Calculated properties

tetragonal ZnSnP2 (zinc tin phosphide) (P-4m2), +0.8% biaxial strain parallel to (001) / SCAN / strain energy 0.955 meV per atom / direction-averaged in-plane stress σip (positive for tension) 0.908 GPa
cubic BaZrO3, [110], [001] shear strain component = +4.5% / r2SCAN+D3(BJ)-ATM / strain energy 8.577 meV per atom / tangential stress 4.134 GPa
rock-salt SrO (Fm-3m), -2.4% uniaxial strain along [111], other dimensions held / r²SCAN / strain energy 5.213 meV per atom / uniaxial tensile stress (negative in compression) -4.065 GPa
orthorhombic Zr2Ta2SiGe (Imma), -1% biaxial strain parallel to (001) / PET-OMAD-S (machine-learned potential) / strain energy 3.507 meV per atom / direction-averaged in-plane stress σip (positive for tension) -3.218 GPa
monoclinic Pb3SnS4 (lead tin sulfide) (C2/m), +1.5% biaxial strain parallel to (001) / optPBE-vdW / strain energy 3.621 meV per atom / direction-averaged in-plane stress σip (positive for tension) 1.467 GPa
K3VO4 (I-42m), +2% biaxial strain in the (001) plane / GGA-PBEsol / strain energy 1.497 meV per atom / direction-averaged in-plane stress σip (positive for tension) 0.570 GPa
KMg4Sb3 (R-3m), +2% biaxial strain in the (0001) plane / WC / strain energy 6.075 meV per atom / direction-averaged in-plane stress σip (positive for tension) 1.521 GPa
Ga5PAsSb3 (R3m), +1.5% uniaxial strain along [11-20] / HSE / strain energy 1.858 meV per atom / uniaxial tensile stress (negative in compression) 1.486 GPa
BaYF5 (P4/mmm), -2.25% biaxial strain in the (001) plane, other dimensions held / GGA-PBEsol / strain energy 11.65 meV per atom / direction-averaged in-plane stress σip (positive for tension) -6.329 GPa
rhombohedral Sn2Ge2STe3 (R3m), +3% biaxial strain parallel to (0001), zero out-of-plane strain / PET-OMat-S (machine-learned potential) / strain energy 13.09 meV per atom / direction-averaged in-plane stress σip (positive for tension) 2.279 GPa
antifluorite Li2Te, -1.5% biaxial strain parallel to (001) / PBEsol+D3(BJ) / strain energy 1.735 meV per atom / direction-averaged in-plane stress σip (positive for tension) -0.873 GPa
rhombohedral Zn3S2Se (R3m), +4.5% biaxial strain parallel to (0001) / DFT-LDA / strain energy 34.47 meV per atom / direction-averaged in-plane stress σip (positive for tension) 5.753 GPa
tetragonal Ag-Zn compound Ag2Zn (I4/mmm), +2.4% biaxial strain parallel to (100) / MACE-MPA-0 (machine-learned potential) (remark: doubtful: it relaxed to a cell whose proportions differ from the given one's by over 8%) / strain energy 4.520 meV per atom / direction-averaged in-plane stress σip (positive for tension) 1.651 GPa
Cs2P2SO5 (Imm2), -2% biaxial strain in the (001) plane / PET-OMat-S (machine-learned potential) / strain energy 1.797 meV per atom / direction-averaged in-plane stress σip (positive for tension) -0.566 GPa
tetragonal CaWO4 (calcium tungsten oxide) (I41/a), under uniaxial strain of -1.5% in the [001] direction / OFR2 / strain energy 1.241 meV per atom / uniaxial tensile stress (negative in compression) -1.758 GPa
trigonal ScIn2N3 (scandium indium nitride) (P3m1), -1% biaxial strain parallel to (0001) / r²SCAN / strain energy 2.963 meV per atom / direction-averaged in-plane stress σip (positive for tension) -2.910 GPa